DFT results

| Formula | Theory | Remark | Reaction energy (each species adsorbed separately) [eV] |
|---|---|---|---|
| Al–ligand bond cleavage on Al-terminated Al3Ti(110) (Al(CH3CH(CH2)CH3)F* → AlF* + CH3CH(CH2)CH3*) | r2SCAN+rVV10//rev-vdW-DF2 | this method puts whole depositions too far uphill | 0.74 |